Calculated properties

bixbyite In2O3 [Ia-3], Al on In's site, charge +1, spin 1/2, on the In site with 6 O at a mean 2.19 Å, about C2 symmetry, nucleus: In with 5 O at 2.11 to 2.19 Å, 2.53 Å from the atom with the most spin, mean of 2 alike | hybrid DFT (HSE06) | quadrupole coupling eQVzz/h of ¹¹⁵In: -134 MHz | field-gradient asymmetry η: 0.44 | net spin on the atom (in its Voronoi cell): 0.000 electrons | net s spin on the atom (in its PAW sphere): -0.005 electrons | net p spin on the atom (in its PAW sphere): -0.003 electrons | net d spin on the atom (in its PAW sphere): 0.005 electrons
InGaZnO4 [No. 10], Sn incorporated on the Ga sublattice adjacent to the Zn vacancy, Ga and Zn ordered in rows, charge 0, spin 1/2, about C1 symmetry, nucleus: In with 6 O at 2.13 to 2.22 Å, 2.22 Å from the atom with the most spin, the lower in isotropic coupling's size of 2 such | DD-PBE0 on HSE06 geometries (remark: this charge is never the stable one) | quadrupole coupling eQVzz/h of ¹¹⁵In: 189 MHz | net spin on the atom (in its Voronoi cell): -0.006 electrons